{"compound": "amorphous HfO2 with 6.7 OH per nm²", "system": "reaction O-H* + InMe3 → O-InMe2* + CH4 (first ligand exchange), 1.19 nm² cell", "method": "r2SCAN+rVV10", "remark": "one patch of a glass that a learned potential made; charges from the smooth valence density", "q_Bader(reacting H) at the TS [e]": 0.45, "q_Bader(reacting In) at the TS [e]": 1.34, "q_Bader(reacting C) at the TS [e]": -0.35}
{"compound": "a-HfAl2O5", "system": "reaction Hf-O + NH3 → Hf-NH2 + H-O of one molecule with one Hf-O bond, scissile bond of 1.96 Å chosen to give a low-energy product, attacked Hf center 6-fold coordinated by O, departing O 2-fold by Hf with a bond angle of 139°", "method": "r2SCAN+rVV10", "remark": "a learned potential made the glass; other bonds change too; leaves out any barrier to the bond's final parting", "ZPE correction to the TS energy (relative to the gas-phase molecule and the empty glass) [eV]": 0.03}